{"compound": "tetragonal MoSi2", "space_group": "No. 139", "system": "S_i diffusion, at the highest saddle for diffusion within the (001) plane, S next to 2 Si and 3 Mo, host Si displaced off the lattice sites", "method": "DFT-r2SCAN", "shortest S-Si distance [Å]": 2.05, "shortest S-Mo distance [Å]": 2.13, "distance of S from the nearest ideal Si site (a vacated one) [Å]": 1.45, "length of S's hop [Å]": 1.24}